Task: estimate the HSE12s+SOC result for Ta2NbW5 (Cmmm) (remark: doubtful: it includes the strain energy of another functional's geometry).
Answer: ΔE relative to the I4/mmm configuration 7.321 meV/atom

Task: estimate the PET-OMAD-S (machine-learned potential) result for Mg2Sc2Pd3Pt9 (Cm) (Cm ordered phase, 33% dissimilar pairs).
Answer: ΔE relative to the I4/mmm configuration 7.027 meV/atom

Task: estimate the r²SCAN-L result for Sc2Hf2Pd9Pt3 (Fmm2) (remark: doubtful: it includes the strain energy of another functional's geometry).
Answer: ΔE relative to the I4/mmm configuration 2.585 meV/atom

Task: estimate the DFT-PBEsol result for Sc2TiN3 (Cmcm) (remark: doubtful).
Answer: ΔE relative to the I4/mmm configuration -0.738 meV/atom